{"compound": "WS3", "space_group": "Pm-3m", "system": "+1.2% biaxial strain in the (111) plane", "method": "rev-vdW-DF2", "volume [Å³/atom]": 25.6}
{"compound": "SnCSi2S8", "space_group": "No. 156", "method": "SevenNet-l3i5 (machine-learned potential)", "volume [Å³/atom]": 45.7}
{"compound": "ordered LiTa0.5Nb0.5O3", "space_group": "No. 5", "system": "-0.5% uniaxial deformation along [001]", "method": "PBE", "mean electron effective mass [m_e]": 1.72}
{"compound": "K2NaGaAs2", "space_group": "No. 72", "system": "under biaxial strain of -3% in the (001) plane, other dimensions fixed", "method": "PBEsol", "theoretical smallest direct gap [eV]": 1.117}
{"compound": "Na2CrNiO4", "space_group": "No. 74", "method": "PBE+U", "formation energy [eV/atom]": -1.80}
{"compound": "ordered CdS0.5Se0.5", "space_group": "No. 115", "system": "-3% isotropic strain within the (001) plane", "method": "RPBE", "volume [Å³/atom]": 28.2}
{"compound": "NaCl-type ZnSe", "method": "WC", "remark": "doubtful: it includes the strain energy of another functional's geometry", "energy relative to the zinc blende structure [meV/atom]": 255.1}
{"compound": "ordered Hf0.5Zr0.5O2", "space_group": "No. 166", "system": "pressure: 3 GPa", "method": "PBEsol", "theoretical smallest direct gap [eV]": 3.656}
{"compound": "Sc3InAl2N6", "space_group": "No. 156", "method": "PBEsol", "elastic constant C13 [GPa]": 96.25, "elastic constant C33 [GPa]": 470.5, "elastic constant C44 [GPa]": 133.7}
{"compound": "Mg10AlAs", "space_group": "Amm2", "system": "-1.2% uniaxial strain along [010]", "method": "RPBE", "density of states within about 0.4 eV of the Fermi level [states/eV per atom]": 0.383}
{"compound": "Sc2GaN3", "space_group": "P-3m1", "method": "WC", "hole mass (harmonic mean over directions) [m_e]": 0.676}
{"compound": "La2MnAlO6", "space_group": "No. 123", "method": "PBE", "remark": "doubtful", "density of states within about 0.2 eV of the Fermi level [states/eV per atom]": 0.205, "spin polarisation near the Fermi level [%]": -46.57, "largest spin moment on one atom [μB]": 3.090}
{"compound": "spinel CdY2Se4", "space_group": "Fd-3m", "method": "r²SCAN", "shear modulus (Hill average) [GPa]": 19.73, "Young's modulus (Hill average) [GPa]": 53.18, "elastic constant C11 [GPa]": 75.94, "elastic constant C12 [GPa]": 49.36, "elastic constant C44 [GPa]": 25.71}
{"compound": "Fe3NiB2", "space_group": "No. 42", "system": "+1.2% [100]/[010] shear strain", "method": "PBEsol", "mean distance to the nearest neighbour [Å]": 2.114, "shortest distance from B to its first shell of neighbours [Å]": 2.082, "longest distance from B to its first shell of neighbours [Å]": 2.147}
{"compound": "Ta2O5", "space_group": "No. 55", "method": "LDA", "energy relative to the I4/mmm structure [meV/atom]": -59.66}
{"compound": "ordered Mg0.25Cd0.5Zn0.25S", "space_group": "No. 8", "method": "r²SCAN", "theoretical band gap [eV]": 2.16}